Calculated properties

lanthanum yttrium germanide La2YGe [P4/mmm] by PET-OMAD-S (machine-learned potential) => formation energy -0.48 eV/atom